[r2SCAN meta-GGA] Au3Ag [Pmmn]: density of states within about 0.2 eV of the Fermi energy = 0.313 states/eV per atom
[PET-OMat-S (machine-learned potential)] monoclinic ordered GaP0.5As0.5 [Pm] (remark: without LO-TO splitting): highest phonon wavenumber at q = 0 (without LO–TO splitting) = 347 cm^-1
[SCAN] In4GaSb3As2 [Imm2]: calculated band gap = 0.00 eV
[DFT (PBE)] In3GaSbP3 [R3m], -1.5% biaxial strain in the (0001) plane, other dimensions held (remark: without LO-TO splitting): highest phonon wavenumber at q = 0 (without LO–TO splitting) = 305 cm^-1